First-principles data

According to harmonic transition-state theory on rev-vdW-DF2, the decomposition of adsorbed Rh(acac)3 to adsorbed Rh(acac)2 and adsorbed acetylacetonate on the rhodium (211) surface precovered with 5.6 oxygen atoms per square nanometer (1.78 nm² cell, acac: acetylacetonate) (remark: this method missed its lab check on clean surfaces' barriers; any barrier to entering the layer is left out; DFT didn't follow the whole path; may be too fast, as any rise to the separated fragments isn't counted) has a log10 of the reactive sticking coefficient at 300 °C, neglecting site blocking by the layer of -3.5. At the harmonic transition-state theory on rev-vdW-DF2 level, the reaction chd* → cyclo[CH2CHCHCHCHCH]* + H* on Ir(111) precovered with 1.9 (MeCp) per nm² (1.61 nm² cell, chd: 1,3-cyclohexadiene) (remark: this method missed its lab check on clean surfaces' barriers; any barrier to entering the layer is left out; may be too fast, as any rise to the separated fragments isn't counted) shows a log10 of the reactive sticking coefficient at 300 °C, neglecting site blocking by the layer of 0.0. At the harmonic transition-state theory on rev-vdW-DF2 level, the loss of one Cl atom from adsorbed MoOCl3 to the Mo(110) surface, leaving MoOCl2* and Cl*, at an oxygen precoverage of 10.7 atoms per nm² (1.12 nm² cell) (remark: this method missed its lab check on clean surfaces' barriers; the layer has a lower arrangement that the search missed; the layer rearranges into a higher form than its reference, and a lower one may exist; may be too fast, as any rise to the separated fragments isn't counted) shows a log10 of the reactive sticking coefficient at 300 °C, neglecting site blocking by the layer of 0.0. At the harmonic transition-state theory on r2SCAN+rVV10//rev-vdW-DF2 level, the reaction Ru(dmbd)(CO)3* → Ru(CH3C(CH2)C(CH2)CH2)(CO)3* + H* on Ru(10-15) precovered with 5.9 NH per nm² (1.69 nm² cell, dmbd: 2,3-dimethylbutadiene) (remark: the same calculation in rev-vdW-DF2 missed its lab check on clean surfaces' barriers; the barrier may be far too high, as the path may not begin at the reactant's lowest pose; the layer rearranges into a higher form than its reference, and a lower one may exist; the search may have missed a lower arrangement of the layer; may be too fast, as any rise to the separated fragments isn't counted; further bonds break past the saddle) shows a log10 of the reactive sticking coefficient at 300 °C, neglecting site blocking by the layer of 0.0.